monoclinic LaBiO3 [P2_1/c] / DFT-PBEsol / E_f -2.29 eV atom⁻¹
monoclinic Pt5Al [C2/m] / EAM (force field) / lowest zone-centre optic mode frequency (negative when imaginary) 69.70 cm^-1
rhombohedral MgY2CoO6 [R-3] / PBEsol+DMFT / highest long-lived on-site d-electron moment in the paramagnetic (PM) phase 0.986 μB / max. instantaneous d moment 1.529 μB
rhombohedral TeSe2 [R-3m], 2D sheet, layer count 1 / rVV10 / electron affinity (EA) 5.29 eV
tetragonal Ba2AgZn4Al3 [P-4m2], neutral interstitial Ag, supercell size: 40 atoms / DFT-PBEsol / DOS within ~0.4 eV of EF 0.485 states/eV per atom
tetragonal EuPdGe3 [I4mm] / DFT-r2SCAN / largest on-site spin moment 6.841 μB
trigonal CsCaSbCl6(11-20) slab [P312], slab thickness = 3.5 Å / PBEsol+D3(BJ) (remark: doubtful: it includes the strain energy of another functional's geometry) / specific surface energy 0.35 J/m^2
orthorhombic Y6Rh4Zn5Au [Amm2] / PET-OMAD-S (machine-learned potential) / bulk modulus K 88 GPa